* NH2-terminated α-cristobalite SiO2(101) at 4.9 NH2 nm⁻², etch step (*O)3SiF + HF(g) + HF(g) → (*O)2SiF2 + *OH + HF(g) (HF breaking the Si-O back bond, with a second HF as the proton's relay), 1.63 nm² cell: transition-state theory on HSE06-D3(BJ)//r2SCAN+rVV10 with a CCSD(T) cluster correction (remark: r2SCAN+rVV10 missed its lab check on barriers; the surface is metastable, as it has a lower form) log10 of the forward rate constant (s⁻¹) at 25 °C, starting from the adsorbed reactant -13.2, log10 of the forward rate constant (s⁻¹) at 250 °C, starting from the adsorbed reactant -2.5, log10 of the forward rate constant (s⁻¹) at 600 °C, starting from the adsorbed reactant 3.2
* F/Ge(100)-(2×1) with F-Ge-Ge-F dimers, etch step (*Ge)2(*GeF)GeF + HF(g) → (*Ge)2GeF2 + *GeHF (HF breaking the Ge-Ge dimer bond), 1.28 nm² cell: transition-state theory on HSE06-D3(BJ)//r2SCAN+rVV10 with a ωB97M-V cluster correction (remark: r2SCAN+rVV10 missed its lab check on barriers) log10 of the forward rate constant (s⁻¹) at 25 °C, starting from the adsorbed reactant -10.8, log10 of the forward rate constant (s⁻¹) at 250 °C, starting from the adsorbed reactant -0.7, log10 of the forward rate constant (s⁻¹) at 600 °C, starting from the adsorbed reactant 4.6